orthorhombic AgInS<sub>2</sub>, inner-shell 3d5/2 electrons of In atoms; HSE06; binding energy from the valence band top: 441.30 eV
Gd3InO6 (Cmc21); r2SCAN and HSE06 (remark: signs depend on the cell's orientation); piezoelectric stress coefficient (e15): 0.31 C/m²; piezoelectric stress coefficient (e24): 0.54 C/m²; piezoelectric stress coefficient (e31): -0.06 C/m²; piezoelectric stress coefficient (e32): 0.48 C/m²; piezoelectric stress coefficient (e33): 0.35 C/m²